With DFT-HSE06, we obtain for a gallium-on-magnesium substitution paired with a nitrogen-on-oxygen substitution in magnesia (charge -1, spin 1/2, about C4v symmetry, nucleus: Mg with 1 N at 2.08 Å and 5 O at 2.12 to 2.13 Å, 3.98 Å from the atom with the most spin) (remark: this charge is never the stable one) a ²⁵Mg NQCC of -5.69 MHz, an asymmetry parameter η of 0.00, a Voronoi spin population of the atom of 0.011 electrons, a spin-up minus spin-down s occupation in the atom's PAW sphere of 0.003 electrons, a local p-channel spin population (PAW-sphere projection) of 0.002 electrons and an atomic d spin population ρd (PAW sphere) of 0.001 electrons.